{"compound": "clean Ru(0001) surface versus an a-HfO₂ surface with 6.7 OH groups per nm²", "system": "initial uptake of (cyclopentadienyl)tris(dimethylamido)hafnium after the inhibitor thiophene (100 Pa; a layer with a one-molecule gap in each cell wherever it stays), precursor partial pressure 10 Pa", "method": "transition-state theory on optB88-vdW//r²SCAN+rVV10 (no better than guessing on published processes)", "remark": "r2SCAN+rVV10 missed its lab check on sticking probabilities; first steps on ideal surfaces, not a film's selectivity; one patch of a glass that a learned potential made; this approach missed its lab check on selectivity; uptake on Ru(0001) may be too high", "log10 of the uptake selectivity for Ru(0001) over HfO₂ (ratio of rates) at 150 °C": -0.7, "log10 of the uptake selectivity for Ru(0001) over HfO₂ (ratio of rates) at 250 °C": -2.5, "log10 of the uptake selectivity for Ru(0001) over HfO₂ (ratio of rates) at 350 °C": -3.8}